Computed values

[r²SCAN+D4] BaSrCaB2O6 [Cm]: total (electronic + ionic) dielectric constant = 11.7